Computed values

## reaction Si2H6* + F* → SiH3SiH2* + HF* on Si-terminated IrSi(011) (axes b < a < c) precovered with 5.1 F per nm², 1.57 nm² of surface per periodic cell
harmonic transition-state theory on RPBE//rev-vdW-DF2 results
remark: an adsorbed state may be short-lived; it may split as it lands; the surface itself rearranges; the layer rearranges into a higher form than its reference, and a lower one may exist; the barrier may be too high, as the path starts above the reactants' lowest state; the saddle has no imaginary mode on a rigid slab; DFT didn't follow the whole path
log₁₀(k$_{1}$/s⁻¹), forward step, per site with θ = 1 for each adsorbed reactant, T = 200 °C: 2.4
log₁₀(k$_{1}$/s⁻¹), forward step, per site with θ = 1 for each adsorbed reactant, T = 300 °C: 4.2
log₁₀(k$_{1}$/s⁻¹), forward step, per site with θ = 1 for each adsorbed reactant, T = 400 °C: 5.4

## copper (Cu) (Fm$\bar{3}$m), unsupported (100) film with a thickness of 1.07 nm, made, 6 layers of atoms, upper face decorated with ordered chlorine adatoms at an areal density of 7.8 nm⁻²
RPBE on rescaled r2SCAN geometries results
remark: not checked against measurements
adsorption energy per Cl atom relative to ½ Cl$_{2}$ (negative = bound, no ZPE): -1.62 eV

## shorted metal-ferroelectric-metal structure of Pca2_1 Hf$_{0.5}$Zr$_{0.5}$O$_{2}$(001) with O-terminated RuO$_{2}$(100) as top and bottom electrodes, 8 cation planes thick, ordered alloy, rutile RuO2 strained to fit the film, abrupt single-domain model, polarization counted from cubic fluorite, with 1/2 O removed and 1/2 N added for each outermost cation at its top interface, at the bottom electrode
spin-polarized r2SCAN+rVV10 on geometries relaxed without spin results
remark: the same calculation in r2SCAN+rVV10 missed its lab check; an electrode reconstructed; sensitive to spin; includes any change in the interface's bonding
ΔΦ$_{B}$ for electrons (P away from electrode − P toward electrode): 1.97 eV

## β-ZrF$_{4}$(100) bearing one additional ZrF$_{4}$ unit, reaction ZrBr3* + F* + HBr(g) → ZrBr4* + HF(g) at the added Zr atom (originally bonded to 6 F), simulation cell with a 1.54 nm² cross-section parallel to the surface
ωB97M-V//r2SCAN+rVV10 results
remark: not checked against measurements; a state may be metastable
energy change on ligand uptake: 0.55 eV